Computed values

Cu2SiTe2Se (space group Cmc21); HSE06; calculated E_gap 1.01 eV
Ba6HfTe4S6 (space group P-3); HSE06; calculated E_gap 0.59 eV
Cs2Pt3SnTe6 (space group R-3m); r²SCAN+rVV10; calculated E_gap 0.26 eV
CsAuAl2Te4 (space group C2/c); HSE06; calculated E_gap 2.34 eV
Zr3N4 (space group R-3m); HSE06; calculated E_gap 2.04 eV; vs experiment: Zr3N4 (phase not stated): band gap = 2.2 eV (approximate value)
NOF3 (space group R3m); HSE06; calculated E_gap 7.72 eV
Zr8S13Cl (space group R3); r²SCAN; calculated E_gap 0.00 eV
LaInO3 (space group P63cm); HSE06; calculated E_gap 3.67 eV